Calculated properties

According to DFT (LDA), ordered Ge0.875Si0.125C (P3m1) (under biaxial strain of +0.8% in the (0001) plane) has a density of electronic states g(E) within roughly 0.4 eV on either side of the Fermi level of 0.172 states/eV per atom.
At the DFT-PBE level, L12 Fe3Ni (-3.6% biaxial strain in (111), no Poisson relaxation) shows a density of electronic states g(E) within roughly 0.2 eV on either side of the Fermi level of 1.470 states/eV per atom, a spin polarization ratio near the Fermi energy of 33.55 % and a maximum local spin moment of 1.503 μ_B.
At the DFT-PBEsol level, Al1 Ga2 N4 Y1 (P-42m) shows a C33 of 208.9 GPa, a C44 of 74.76 GPa and a harmonic mean of the directional hole effective masses of 1.187 m_e.
At the DFT-PBEsol level, C1 Hf2 O6 (C222) shows a density of 4.906 g/cm3, a mean nearest-neighbour distance of 1.624 Å, an a of 5.762 Å, a b of 9.020 Å, a cell parameter along the c axis of 6.056 Å and an average of the 4 shortest interatomic distances from the C site of 1.383 Å.